compound  symmetry  theory  net magnetization [Bohr magnetons per atom]
tetragonal LiCrNH  #123  DFT-r2SCAN  0.00
orthorhombic BaLuSnSe  #63  DFT-r2SCAN  0.00
tetragonal Cu2WTe4  #121  r²SCAN+rVV10  0.00
cubic YAuTe  #216  r²SCAN+rVV10  0.00